Calculated properties

Ca2La2Pd2CuAg (Cm), at 1 GPa by r2SCAN+SOC -> density of states within about 0.2 eV of the Fermi level 0.663 states/eV per atom
ScV₂Ga₄ (I4/mmm), P = 8 GPa by PBEsol -> density of states within about 0.2 eV of the Fermi level 0.500 states/eV per atom